First-principles data

Compound & Symmetry & Method & Remark & Result \\
\hline
Sr₂PdSiC₆ & R3m & GGA-PBEsol & - & formation energy per atom -0.3 eV/atom \\
BiNiO3 & R3c & r²SCAN & - & calculated density 9.19 g cm⁻³; energy above the convex hull of competing phases 32 meV/atom; E_coh 4.24 eV/atom \\
SrPdP & P-6m2 & GGA-PBEsol & - & phonon-limited resistivity along the most conductive direction at 300 K 15.10 μΩ cm; resistivity anisotropy ρ_max/ρ_min 11.73; phonon contribution to the electrical resistivity at 77 K (Ziman formula) 3.59 μΩ cm; phonon-limited (1/ρ)(dρ/dT) at T = 300 K 0.36 % per K; Drude relaxation time at 300 K 9.3 fs; PBEsol plasma energy 4.92 eV \\
LuCrB₄ & Pbam & r²SCAN & - & maximum local magnetic moment 1.52 μ_B; magnetic polarization J 0.00 T; modulus of the electron spin polarization P(EF) 0.0 %; ferromagnetic stabilization energy relative to the lowest competing magnetic order -194 meV per magnetic atom \\
ThPd2Si2 & I4/mmm & r²SCAN & - & formation energy per atom -1.0 eV/atom \\
LuIn₄P₅S₂₀ & C2 & r2SCAN+rVV10 & without LO-TO splitting & top zone-centre optical mode 598 1/cm \\
AgAl2 & I4/mmm & GGA-PBEsol & - & net spin moment 0.0 μB per atom \\
Ga₃O₃(PO₄) & R3m & r²SCAN & - & net spin moment 0.0 μB per atom \\
BiBr & Pnma & r2SCAN+rVV10 & - & energy above the convex hull of competing phases 83 meV/atom \\
LiAgSb & F4̄3m & r²SCAN & - & calculated density 6.06 g cm⁻³; energy above the convex hull of competing phases 41 meV/atom; E_coh 2.63 eV/atom; DOS(EF) 0.41 per eV per atom \\
CsTaB₂O₆ & Pmn2₁ & r²SCAN & - & calculated density 4.90 g cm⁻³; E_coh 6.60 eV/atom \\
Cu2ZnTiS4 & I-4 & r2SCAN+rVV10 & without LO-TO splitting & top zone-centre optical mode 413 1/cm \\